Simulation summary

NbCoSi(001) (P4/nmm), 18.5 Å film by r²SCAN => specific surface energy 2.55 J/m2
WNiAl2 (Fm-3m), Cu substituting for Ni, 1 in 8 by LDA => average DOS within approximately ±0.4 eV of the Fermi level 0.787 states/eV per atom